DFT results

| compound | space group | system | functional | remark | step dipole moment per period (positive if it lowers the work function) [D] |
|---|---|---|---|---|---|
| titanium nitride (TiN) | Fm$\bar{3}$m | close-packed ledge of type B (triangular microfacet) on the (111) surface, Ti-terminated,, unreconstructed, step height one layer, (553) vicinal with 11.2 Å terraces, most stable edge termination (PBEsol, chemical potentials midway between pure-element limits), minimum-coordination atom Ti with 3 neighbours, 0.67 extra N atoms per period beyond the crystal and its terraces | GGA-PBEsol | such dipoles came out smaller than the few measured ones | 0.411 |
| Co | P6$_3$/mmc | surface step with line direction [$\bar{1}$2$\bar{1}$0] on the (10$\bar{1}$0) plane, monolayer-high step on the unreconstructed (20$\bar{2}$1) vicinal surface, 7.9 Å wide terraces with closely spaced top two planes, edge termination second lowest in PBEsol energy, with 6-fold coordinated Co as its least coordinated atom | r2SCAN+rVV10 on rescaled PBEsol geometries | such dipoles came out smaller than the few measured ones | 0.229 |